At the r2SCAN+rVV10 level, BaSiO₃(001) (P2₁2₁2₁) on an AlInP₂(001) (P4̄m2) [zincblende (100)] substrate shows a work of separation of 0.857 J/m², a shortest distance across of 2.15 Å and an interface dipole of -1.87 eV. According to r2SCAN+rVV10, Pd(100) (Fm3̄m) on a Zr₃Ge(100) (P4₂/n) substrate has a work of separation of 4.69 J/m², a shortest distance across of 2.44 Å and a contact potential of 1.73 eV.